DFT results

Ge5SSe2Te2 in R-3m, rhombohedral was studied in PET-OMat-S (machine-learned potential), where its incompressibility equals 51 GPa.
NbMoS3Se in P3m1 was studied in HSE06+D3(BJ), where its incompressibility equals 69 GPa.
Within DFT-PBEsol, H6K2Zr in P-62m, hexagonal is found to have a cell volume per atom of 12.5 Å³/atom.
LaScIn in P4/nmm was studied in DFT-r2SCAN, where its cell volume per atom equals 30.1 Å³/atom.